Task: estimate the r2SCAN+rVV10 result for wurtzite ZnO containing 50 at.% magnesium relative to total cations ((0001)-oriented film at +1% biaxial strain, single Zn₂₄Mg₂₄O₄₈ special quasirandom structure, monodomain) (remark: not checked against measurements).
Answer: e33 1.77 C/m2, e31 -0.64 C/m2, e15 -0.41 C/m2 and clamped-film piezoelectric coefficient e31,f -1.84 C/m2

Task: estimate the r²SCAN result for wurtzite GaN with 8.33% Ca and 8.33% Ti on the cation sublattice ((0001)-oriented film at +2% biaxial strain, single Ga₄₀Ca₄Ti₄N₄₈ special quasirandom structure, monodomain) (remark: not checked against measurements).
Answer: e33 1.40 C/m2, e31 -0.13 C/m2, e15 -0.15 C/m2 and clamped-film piezoelectric coefficient e31,f -0.62 C/m2